Calculated properties

Nb3Se4(10-10) deposited on Pd7Se4(100) by r²SCAN+rVV10 -> interface separation energy 1.73 J/m², shortest nearest-neighbor distance across the interface 2.49 angstrom, contact potential difference -1.01 eV
F-43m ScNiSb(100) on I-42m Cu2HgSiTe4(001) by r²SCAN+rVV10 -> interface separation energy 1.82 J/m², shortest nearest-neighbor distance across the interface 2.56 angstrom, dipole potential step across the interface -0.225 eV